DFT results

Q: What does a collision-limit estimate on CCSD(T)//PBE0-D3(BJ) give for the gas-phase reaction [ZnCl(NEt2)]2 → 2 ZnCl(NEt2) (remark: not checked against measurements)?
A: The log10 of an upper bound on the high-pressure rate constant in s⁻¹ (200 °C) is -1.6, the log10 of an upper bound on the high-pressure rate constant in s⁻¹ (300 °C) is 2.1 and the log10 of an upper bound on the high-pressure rate constant in s⁻¹ (400 °C) is 4.7.

Task: estimate the a collision-limit estimate on CCSD(T)//PBE0-D3(BJ) result for the gas-phase reaction MnI → Mn + I (remark: not checked against measurements).
Answer: log10 of an upper bound on the high-pressure rate constant in s⁻¹ (200 °C) -9.1, log10 of an upper bound on the high-pressure rate constant in s⁻¹ (300 °C) -5.0 and log10 of an upper bound on the high-pressure rate constant in s⁻¹ (400 °C) -2.2

Q: What does a collision-limit estimate on PBE0-D3(BJ) give for the gas-phase reaction Zr(NMe2)3(NiPr2) → Zr(NMe2)3 + NiPr2 (remark: not checked against measurements)?
A: The log10 of an upper bound on the high-pressure rate constant in s⁻¹ (200 °C) is -18.7, the log10 of an upper bound on the high-pressure rate constant in s⁻¹ (300 °C) is -11.9 and the log10 of an upper bound on the high-pressure rate constant in s⁻¹ (400 °C) is -7.1.

Task: estimate the a collision-limit estimate on PBE0-D3(BJ) result for the gas-phase reaction GeMe2F2 → GeMe2F + F (remark: not checked against measurements).
Answer: log10 of an upper bound on the high-pressure rate constant in s⁻¹ (200 °C) -42.1, log10 of an upper bound on the high-pressure rate constant in s⁻¹ (300 °C) -31.6 and log10 of an upper bound on the high-pressure rate constant in s⁻¹ (400 °C) -24.3

Task: estimate the a collision-limit estimate on ωB97M-V//PBE0-D3(BJ) result for the gas-phase reaction La(OiPr)3 → La(OiPr)2 + OiPr (remark: not checked against measurements).
Answer: log10 of an upper bound on the high-pressure rate constant in s⁻¹ (200 °C) -31.4, log10 of an upper bound on the high-pressure rate constant in s⁻¹ (300 °C) -22.5 and log10 of an upper bound on the high-pressure rate constant in s⁻¹ (400 °C) -16.2

Task: estimate the a collision-limit estimate on PBE0-D3(BJ) result for the gas-phase reaction NbF5(NMe3) → NbF5 + NMe3 (remark: not checked against measurements).
Answer: log10 of an upper bound on the high-pressure rate constant in s⁻¹ (200 °C) 5.6, log10 of an upper bound on the high-pressure rate constant in s⁻¹ (300 °C) 7.7 and log10 of an upper bound on the high-pressure rate constant in s⁻¹ (400 °C) 9.2

Q: What does a collision-limit estimate on PBE0-D3(BJ) give for the gas-phase reaction MoO3 → MoO2 + O (remark: not checked against measurements)?
A: The log10 of an upper bound on the high-pressure rate constant in s⁻¹ (200 °C) is -43.5, the log10 of an upper bound on the high-pressure rate constant in s⁻¹ (300 °C) is -32.8 and the log10 of an upper bound on the high-pressure rate constant in s⁻¹ (400 °C) is -25.3.

Q: What does a collision-limit estimate on ωB97M(2)//PBE0-D3(BJ) give for the gas-phase reaction GeMe3(CH2Ph) → GeMe3 + CH2Ph (remark: not checked against measurements)?
A: The log10 of an upper bound on the high-pressure rate constant in s⁻¹ (200 °C) is -13.4, the log10 of an upper bound on the high-pressure rate constant in s⁻¹ (300 °C) is -7.6 and the log10 of an upper bound on the high-pressure rate constant in s⁻¹ (400 °C) is -3.5.

Task: estimate the a collision-limit estimate on CCSD(T)//PBE0-D3(BJ) result for the gas-phase reaction LaCp3(AsH3) → LaCp3 + AsH3 (remark: not checked against measurements; at the collision or kT/h limit).
Answer: log10 of an upper bound on the high-pressure rate constant in s⁻¹ (300 °C) 13.1

Q: What does a collision-limit estimate on CCSD(T)//PBE0-D3(BJ) give for the gas-phase reaction BiCl2(OMe) → BiCl2 + OMe (remark: not checked against measurements)?
A: The log10 of an upper bound on the high-pressure rate constant in s⁻¹ (200 °C) is -10.1, the log10 of an upper bound on the high-pressure rate constant in s⁻¹ (300 °C) is -5.1 and the log10 of an upper bound on the high-pressure rate constant in s⁻¹ (400 °C) is -1.6.

Q: What does a collision-limit estimate on ωB97M(2)//PBE0-D3(BJ) give for the gas-phase reaction [ZnHEt]2 → 2 ZnHEt (remark: not checked against measurements; at the collision or kT/h limit)?
A: The log10 of an upper bound on the high-pressure rate constant in s⁻¹ (200 °C) is 13.0.

Q: What does a collision-limit estimate on CCSD(T)//PBE0-D3(BJ) give for the gas-phase reaction [Sn(OH)2]2 → 2 Sn(OH)2 (remark: not checked against measurements)?
A: The log10 of an upper bound on the high-pressure rate constant in s⁻¹ (200 °C) is 1.5, the log10 of an upper bound on the high-pressure rate constant in s⁻¹ (300 °C) is 4.5 and the log10 of an upper bound on the high-pressure rate constant in s⁻¹ (400 °C) is 6.5.

Q: What does a collision-limit estimate on ωB97M-V//PBE0-D3(BJ) give for the gas-phase reaction Ti(OtBu)4 → Ti(OtBu)3 + OtBu (remark: not checked against measurements)?
A: The log10 of an upper bound on the high-pressure rate constant in s⁻¹ (200 °C) is -21.7, the log10 of an upper bound on the high-pressure rate constant in s⁻¹ (300 °C) is -14.0 and the log10 of an upper bound on the high-pressure rate constant in s⁻¹ (400 °C) is -8.5.

Task: estimate the a collision-limit estimate on ωB97M(2)//PBE0-D3(BJ) result for the gas-phase reaction SbH2(OH) → SbH2 + OH (remark: not checked against measurements).
Answer: log10 of an upper bound on the high-pressure rate constant in s⁻¹ (200 °C) -18.1, log10 of an upper bound on the high-pressure rate constant in s⁻¹ (300 °C) -11.9 and log10 of an upper bound on the high-pressure rate constant in s⁻¹ (400 °C) -7.6

Task: estimate the a collision-limit estimate on ωB97M-V//PBE0-D3(BJ) result for the gas-phase reaction GaMe2(NH2) → GaMe2 + NH2 (remark: not checked against measurements).
Answer: log10 of an upper bound on the high-pressure rate constant in s⁻¹ (200 °C) -24.9, log10 of an upper bound on the high-pressure rate constant in s⁻¹ (300 °C) -17.4 and log10 of an upper bound on the high-pressure rate constant in s⁻¹ (400 °C) -12.2

Task: estimate the a collision-limit estimate on PBE0-D3(BJ) result for the gas-phase reaction AsH2(NH2) → AsH2 + NH2 (remark: not checked against measurements).
Answer: log10 of an upper bound on the high-pressure rate constant in s⁻¹ (200 °C) -11.3, log10 of an upper bound on the high-pressure rate constant in s⁻¹ (300 °C) -6.3 and log10 of an upper bound on the high-pressure rate constant in s⁻¹ (400 °C) -2.8